r²SCAN gives polar orthorhombic (Pca21) HfO2 with Ba on 3.12% of the cation sites and compensating vacancies on 1.56% of the O sites ((111) film at +1% biaxial strain, one quasi-random Hf31BaO63 cell, single domain, axis 1 the long one and 3 along the polarization as counted from fluorite) (remark: not checked against measurements) an elastic modulus C11 of 320 GPa, an elastic modulus C22 of 370 GPa, an elastic modulus C33 of 375 GPa, an elastic modulus C23 of 115 GPa, an elastic modulus C13 of 86 GPa and an elastic modulus C12 of 114 GPa.

r2SCAN+rVV10 gives vacancy-compensated Y-doped Pca2₁ ZrO2, Y on 12.5% of cation sites and vacancies on 3.12% of O sites (stress-free, one quasi-random Zr28Y4O62 cell, single domain, axis 1 the long one and 3 along the polarization as counted from fluorite) (remark: not checked against measurements; a more distorted form of the stress-free polar phase is lower) an elastic modulus C11 of 339 GPa, an elastic modulus C22 of 364 GPa, an elastic modulus C33 of 376 GPa, an elastic modulus C23 of 132 GPa, an elastic modulus C13 of 118 GPa and an elastic modulus C12 of 144 GPa.

HSE gives wurtzite Ga0.75Sc0.25N with In on 2.08% of the cation sites (stress-free, one quasi-random Ga35Sc12InN48 cell, single domain) (remark: not checked against measurements) an elastic modulus C11 of 304 GPa, an elastic modulus C12 of 137 GPa, an elastic modulus C13 of 117 GPa, an elastic modulus C33 of 272 GPa and an elastic modulus C44 of 83 GPa.

r²SCAN gives vacancy-compensated Al-doped Pca2₁ Hf0.75Zr0.25O2, Al on 12.5% of cation sites and vacancies on 3.12% of O sites (stress-free, one quasi-random Hf21Zr7Al4O62 cell, single domain, axis 1 the long one and 3 along the polarization as counted from fluorite) (remark: not checked against measurements) an elastic modulus C11 of 241 GPa, an elastic modulus C22 of 369 GPa, an elastic modulus C33 of 334 GPa, an elastic modulus C23 of 124 GPa, an elastic modulus C13 of 51 GPa and an elastic modulus C12 of 111 GPa.

GGA-PBEsol gives Ge-doped o-ZrO2 (Pca2₁) at 6.25% of the cation sites, with the dopants layered in successive adjacent cation planes perpendicular to b (stress-free, Zr30Ge2O64 cell, single domain, axis 1 the long one and 3 along the polarization as counted from fluorite) (remark: not checked against measurements) an elastic modulus C11 of 315 GPa, an elastic modulus C22 of 371 GPa, an elastic modulus C33 of 372 GPa, an elastic modulus C23 of 129 GPa, an elastic modulus C13 of 105 GPa and an elastic modulus C12 of 132 GPa.

r²SCAN gives wurtzite AlN with Gd on 16.7% of the cation sites (stress-free, one quasi-random Al40Gd8N48 cell, single domain) (remark: not checked against measurements) an elastic modulus C11 of 312 GPa, an elastic modulus C12 of 134 GPa, an elastic modulus C13 of 113 GPa, an elastic modulus C33 of 301 GPa and an elastic modulus C44 of 92 GPa.

r2SCAN+rVV10 gives Sc-doped wurtzite GaN with Sc on 33.3% of cation sites ((0001) film at +3% biaxial strain, one quasi-random Ga32Sc16N48 cell, single domain) (remark: not checked against measurements) an elastic modulus C11 of 260 GPa, an elastic modulus C12 of 121 GPa, an elastic modulus C13 of 114 GPa, an elastic modulus C33 of 173 GPa and an elastic modulus C44 of 93 GPa.

GGA-PBEsol gives wurtzite-type AlN with calcium substituted on 16.7% and germanium on 16.7% of the cation sites (stress-free, one quasi-random Al32Ca8Ge8N48 cell, single domain) (remark: not checked against measurements) an elastic modulus C11 of 284 GPa, an elastic modulus C12 of 121 GPa, an elastic modulus C13 of 99 GPa, an elastic modulus C33 of 272 GPa and an elastic modulus C44 of 81 GPa.

r²SCAN gives vacancy-compensated Er-doped Pca2₁ ZrO2, Er on 6.25% of cation sites and vacancies on 1.56% of O sites (stress-free, one quasi-random Zr30Er2O63 cell, single domain, axis 1 the long one and 3 along the polarization as counted from fluorite) (remark: not checked against measurements) an elastic modulus C11 of 339 GPa, an elastic modulus C22 of 374 GPa, an elastic modulus C33 of 373 GPa, an elastic modulus C23 of 125 GPa, an elastic modulus C13 of 105 GPa and an elastic modulus C12 of 135 GPa.

r2SCAN+rVV10 gives vacancy-compensated Ga-doped Pca2₁ ZrO2, Ga on 6.25% of cation sites and vacancies on 1.56% of O sites ((111) film at +2% biaxial strain, one quasi-random Zr30Ga2O63 cell, single domain, axis 1 the long one and 3 along the polarization as counted from fluorite) (remark: not checked against measurements) an elastic modulus C11 of 258 GPa, an elastic modulus C22 of 345 GPa, an elastic modulus C33 of 370 GPa, an elastic modulus C23 of 114 GPa, an elastic modulus C13 of 72 GPa and an elastic modulus C12 of 85 GPa.

LDA predicts that O-doped wurtzite AlN with O on 6.25% of anion sites and charge-compensating vacancies on 2.08% of cation sites ((0001) film at -3% biaxial strain, Al47N45O3 cell, single domain) (remark: not checked against measurements) has an elastic modulus C11 of 430 GPa, an elastic modulus C12 of 181 GPa, an elastic modulus C13 of 114 GPa, an elastic modulus C33 of 439 GPa and an elastic modulus C44 of 97 GPa.

r2SCAN+rVV10 predicts that vacancy-compensated La-doped Pca2₁ HfO2, La on 6.25% of cation sites and vacancies on 1.56% of O sites ((001) film at -3% biaxial strain, one quasi-random Hf30La2O63 cell, single domain, axis 1 the long one and 3 along the polarization as counted from fluorite) (remark: not checked against measurements) has an elastic modulus C11 of 441 GPa, an elastic modulus C22 of 367 GPa, an elastic modulus C33 of 408 GPa, an elastic modulus C23 of 163 GPa, an elastic modulus C13 of 158 GPa and an elastic modulus C12 of 194 GPa.

HSE gives wurtzite-type ZnO with lithium substituted on 4.17% and yttrium on 4.17% of the cation sites (stress-free, one quasi-random Zn44Li2Y2O48 cell, single domain) (remark: not checked against measurements) an elastic modulus C11 of 197 GPa, an elastic modulus C12 of 112 GPa, an elastic modulus C13 of 100 GPa, an elastic modulus C33 of 187 GPa and an elastic modulus C44 of 41 GPa.

LDA gives Ce-alloyed polar Pca2₁ Hf0.5Zr0.5O2 with Ce on 12.5% of cation sites ((001) film at 0% biaxial strain, one quasi-random Hf14Zr14Ce4O64 cell, single domain, axis 1 the long one and 3 along the polarization as counted from fluorite) (remark: not checked against measurements) an elastic modulus C11 of 385 GPa, an elastic modulus C22 of 394 GPa, an elastic modulus C33 of 385 GPa, an elastic modulus C23 of 145 GPa, an elastic modulus C13 of 139 GPa and an elastic modulus C12 of 164 GPa.

LDA gives wurtzite GaN with Ca on 25% of the cation sites and Si on 25% of the cation sites (stress-free, one quasi-random Ga24Ca12Si12N48 cell, single domain) (remark: not checked against measurements) an elastic modulus C11 of 237 GPa, an elastic modulus C12 of 122 GPa, an elastic modulus C13 of 111 GPa, an elastic modulus C33 of 257 GPa and an elastic modulus C44 of 74 GPa.

r2SCAN+rVV10 gives wurtzite-type GaN with calcium substituted on 4.17% and tantalum on 2.08% of the cation sites (stress-free, one quasi-random Ga45Ca2TaN48 cell, single domain) (remark: not checked against measurements) an elastic modulus C11 of 335 GPa, an elastic modulus C12 of 134 GPa, an elastic modulus C13 of 104 GPa, an elastic modulus C33 of 356 GPa and an elastic modulus C44 of 88 GPa.